DFT results

Task: estimate the BEEF-vdW result for Ag<sub>3</sub>InGa<sub>2</sub>Se<sub>6</sub> (C2/m).
Answer: DOS within ~0.4 eV of E<sub>F</sub> 0.314 states/eV per atom

Task: estimate the mBJ result for SnGe<sub>5</sub>SeTe<sub>5</sub> (Cm) (+1.5% uniaxial strain parallel to [001]).
Answer: electron effective mass 0.24 m0

Q: What does DFT-PBEsol give for MgNa<sub>2</sub>SnS<sub>4</sub> (I-4)?
A: The Debye temperature from elastic constants is 194.3 K.

Task: estimate the hybrid DFT (HSE06) result for MgAu<sub>2</sub>F<sub>8</sub> (I422).
Answer: theoretical E<sub>g</sub> 3.89 eV

Task: estimate the optB88-vdW result for Sc<sub>4</sub>BAs<sub>2</sub> (I4/mmm).
Answer: formation energy per atom -0.92 eV atom⁻¹

Task: estimate the MS-B86bl result for Rh4Zn3As (I4/mmm).
Answer: DOS within ~0.2 eV of E<sub>F</sub> 0.260 states/eV per atom

Task: estimate the DFT (r2SCAN) result for Sr<sub>2</sub>ZnPSb (Cmc2<sub>1</sub>) (P = 4 GPa).
Answer: unit cell dimension a 4.320 angstrom, b-axis length 15.90 angstrom, unit cell dimension c 7.703 angstrom, ρ 4.936 g/cm³, average nearest-neighbour interatomic distance 2.725 angstrom and avg. NN distance at the Sb site (8 neighbors) 3.138 angstrom

Q: What does hybrid DFT (HSE06) give for Pt<sub>2</sub>ZnSi<sub>2</sub> (C2/m)?
A: The mean atomic volume is 16.0 A^3/atom.

Q: What does hybrid DFT (HSE06) give for AlIn<sub>5</sub>P<sub>4</sub>Sb<sub>2</sub> (Cm)?
A: The theoretical E<sub>g</sub> is 0.65 eV.

Task: estimate the DFT-PBEsol result for Cr<sub>3</sub>Ge (Fm-3m).
Answer: DOS within ~0.2 eV of E<sub>F</sub> 0.882 states/eV per atom, average Fermi velocity 2.323 10⁵ m/s, spin polarization P close to the Fermi level -31.27 % and highest spin magnetic moment among all atomic sites 1.279 μB

Task: estimate the TASK result for VCoNiSi3 (R3m) (+2.25% uniaxial strain along [1-100]).
Answer: median photon energy hν for optical transitions 2.802 eV

Task: estimate the DFT (LDA) result for SrCd2As2 (P-3m1) (+1.6% uniaxial strain along [0001], other dimensions held).
Answer: lowest Γ-point phonon frequency excluding acoustic modes (imaginary reported as negative) 60.83 cm^-1